[r²SCAN] Ba3Co2Sn7 (Cmmm): abs(m_spin) on Co (SOC) = 1.51 μB
[r2SCAN+U] NaAgPuCl6 (#163): abs(m_spin) on Pu (SOC) = 3.72 μB, net spin moment with SOC = 3.86 μB per formula unit
[r2SCAN+rVV10] EuLuAgTe3 (#63): abs(m_spin) on Eu (SOC) = 6.90 μB, net spin moment with SOC = 6.98 μB per formula unit
[r²SCAN] KRhNpS3 (#63): abs(m_spin) on Np (SOC) = 2.87 μB
[r²SCAN] Na3PuO4(O2) (P21/c): abs(m_spin) on Pu (SOC) = 0.93 μB
[r²SCAN] BaCmSi4N7 (#186): absolute local spin moment on curium including SOC = 6.19 μB
[r²SCAN] Na5OsO6 (#12): abs(m_spin) on Os (SOC) = 0.37 μB
[r²SCAN] LaHf2Sn (Cmcm): abs(m_spin) on La (SOC) = 0.21 μB